Q: What does HSE06 on r2SCAN geometries give for an O atom (bonded to 1 In, 1 Ga and 1 Zn; 3.86 Å from the defect) at an O vacancy (charge +2; the missing O was bonded to 1 In, 1 Ga and 1 Zn; nearest metals Zn at 2.3 Å, In at 3.3 Å, Ga at 3.3 Å and In at 3.6 Å) in low-density amorphous InGaZnO4 (4.75 g/cm³) (remark: such values missed their lab check; a learned potential made the glass)?
A: The C_Q (e²qQ/h) of ¹⁷O is -6.48 MHz.